formula  space group  method  remark  result
intermetallic SrAg2Zn  Pnma, No. 62  r2SCAN meta-GGA  elastically unstable  elastic constant (C44) -3.2 GPa; elastic constant (C55) 17.4 GPa; elastic constant (C66) 20.0 GPa
Pr4B4O11F2  C2/c, No. 15  r2SCAN meta-GGA  -  elastic constant (C11) 254 GPa; elastic constant (C12) 92.9 GPa; elastic constant (C13) 83.4 GPa; elastic constant (C22) 252 GPa; elastic constant (C23) 116 GPa; elastic constant (C33) 253 GPa